{"formula": "Ca₂MgS₃", "sg": "P3̄m1", "xc": "DFT (PBEsol)", "lowest optical-branch frequency at the BZ center (negative for an imaginary mode) [cm^-1]": 128.5, "direction-averaged optical dielectric constant": 5.366, "long-wavelength refractive index n_∞ averaged over polarisation directions": 2.316, "birefringence (n_e − n_o)": 0.006}